Calculated properties

In2AlPSb2 in Pm; r²SCAN; energy at which optical absorption first reaches 10 per micrometre: 1.917 eV; optical reflectivity at a wavelength of 589 nm: 39.05 %; RI at 589 nm: 4.168; k (589 nm): 0.803; RI at 193 nm: 0.928; k (193 nm): 2.268